Ir-for-Pd substitution in amorphous Pd80Si20, mean of the per-site values by DFT (r2SCAN) (remark: not checked against measurements; a learned potential made the glass; some hops don't start from their lowest state; some hops differ from the host atom's; sites were chosen for an easy hop of the host's atom) => vacancy binding energy, E_b, with a neighbouring Pd vacancy (positive if attractive) -0.12 eV
Ru-for-Pd substitution in amorphous Pd80Si20, mean of the per-site values by RPBE on r²SCAN geometries (remark: not checked against measurements; a learned potential made the glass; some hops don't start from their lowest state; some hops differ from the host atom's; only 2 sites gave a value; sites were chosen for an easy hop of the host's atom) => vacancy binding energy, E_b, with a neighbouring Pd vacancy (positive if attractive) -0.16 eV
Cu-for-Pd substitution in amorphous Pd80Si20, mean of the per-site values by DFT (r2SCAN) (remark: not checked against measurements; a learned potential made the glass; some hops differ from the host atom's; sites were chosen for an easy hop of the host's atom) => vacancy binding energy, E_b, with a neighbouring Pd vacancy (positive if attractive) -0.08 eV
W-for-Pd substitution in amorphous Pd78Cu6Si16, mean of the per-site values by RPBE on r²SCAN geometries (remark: not checked against measurements; a learned potential made the glass; some hops differ from the host atom's; sites were chosen for an easy hop of the host's atom) => vacancy binding energy, E_b, with a neighbouring Pd vacancy (positive if attractive) -0.11 eV